Simulation summary

| compound | symmetry | case | functional | remark | result |
|---|---|---|---|---|---|
| β-gallium oxide | C2/m | (Be_Ga + Hᵢ) complex, charge 0, at a 4-fold site of Ga, Cs symmetry, local vibrational mode: the 3rd highest of 3 | DFT (r2SCAN) | may lie within the host's longitudinal optical band | mode kinetic energy fraction on the defect Be 0.65; mode kinetic energy fraction on O at 1.60 Å from the defect Be atom (higher value of 2 such neighbors) 0.11; kinetic energy distribution (KED) fraction for the more weakly contributing of 2 O atoms located 1.60 Å from the defect Be 0.11 |
| 4H-silicon carbide | P6₃mc | (Ti_Si + Cᵢ) complex, 4H polytype, charge -2, Cs symmetry, local vibrational mode: the highest of 2, mainly a stretch of C-C | DFT (r2SCAN) | - | E_kin(atom)/E_kin(mode) for one C at 1.46 Å from the defect C 0.48; mode kinetic energy fraction on the defect C 0.46; mode KE fraction on one nearby Si 0.02; inclination to the c axis of the motion of the carbon atom in the defect 78 degrees |
| monoclinic hafnium oxide | P2₁/c | (Ba_Hf + Hᵢ) complex, charge -1, C1 symmetry, local vibrational mode: the highest of 2, mainly a stretch of O-H | DFT (r2SCAN) | - | mode kinetic energy fraction on the defect H 0.94; modal KE fraction (O neighbour, 0.97 Å from defect H) 0.06 |
| diamond cubic Si | Fd-3m | Pd on Si's site next to interstitial H, charge 0, C1 symmetry, local vibrational mode: the 2nd highest of 2, mainly a stretch of Si-H | DFT (r2SCAN) | less sure, as it changed much in a smaller cell | mode kinetic energy fraction on the defect H 0.95; squared amplitude of the normalized mass-weighted eigenvector on a Si atom 1.71 Å from the defect H 0.04; vibration angle of the defect's H atom from a ⟨110⟩ direction 23 degrees |
| alpha-quartz silica | - | (C_Si + Oᵢ) complex, charge +1, C1 symmetry, local vibrational mode: the 2nd highest of 2 | DFT (r2SCAN) | - | mode kinetic energy fraction on the defect C 0.68; modal KE fraction (O neighbour, 1.28 Å from defect C) 0.16; modal KE fraction (O neighbour, 1.29 Å from defect C) 0.10; inclination to the c axis of the motion of the carbon atom in the defect 60 degrees |
| beta-silicon nitride | P6₃/m | Mg_Si, charge -1, Cs symmetry, local vibrational mode: the 3rd highest of 3, mostly of atoms other than the defect's Mg, in a phonon gap | DFT (r2SCAN) | may lie within the host's longitudinal optical band | modal KE fraction (N neighbour, 2.00 Å from defect Mg) 0.62; fractional contribution of a nearby silicon atom to the kinetic energy of the mode (greater of 2 such contributions) 0.10; fraction of the mode's kinetic energy on a nearby Si atom (smaller contribution of 2 such atoms) 0.10; mode kinetic energy fraction on the defect Mg 0.05 |
| gallium nitride (GaN) | - | N_Ga, charge 0, C3v symmetry, local vibrational mode: the 2nd highest of 4 found about its light atoms, degenerate, in a phonon gap | DFT (r2SCAN) | the structure may be metastable in r2SCAN; further local modes may be missing; may depend on the cell's size and k-points | mode kinetic energy fraction on the defect N 0.41; share of the mode's kinetic energy (on an N 1.55 Å from the defect's N, the highest in share of 3 such) 0.21; share of the mode's kinetic energy (on an N 1.55 Å from the defect's N, the 2nd highest in share of 3 such) 0.15; share of the mode's kinetic energy (on an N 1.55 Å from the defect's N, the 3rd highest in share of 3 such) 0.07; inclination to the c axis of the motion of the nitrogen atom in the defect 24 degrees |
| HfZrO4 | Pc | interstitial H next to interstitial H, polar orthorhombic phase, Hf and Zr in alternate (001) planes, charge 0, C1 symmetry, local vibrational mode: the 4th highest of 4, mainly a rattling of the whole H2 molecule | DFT (r2SCAN) | - | mode kinetic energy fraction on the second of the defect's two H atoms 0.55; mode kinetic energy fraction on one of the two defect H atoms 0.35 |
| 2H-tungsten diselenide | - | (P_Se + v_Se) complex, 2H polytype, at the measured lattice, charge 0, C3v symmetry, local vibrational mode: the highest of 2 | DFT (r2SCAN) | - | mode kinetic energy fraction on the defect P 0.83; fraction of the mode's kinetic energy on a W atom 2.35 Å from the defect's P atom (largest fraction among 3 such atoms) 0.06; mode KE fraction on one W at 2.35 Å from defect P (2nd highest of 3 values) 0.05; mode KE fraction on one W at 2.35 Å from defect P (3rd highest of 3 values) 0.05; inclination to the c axis of the motion of the phosphorus atom in the defect 3 degrees |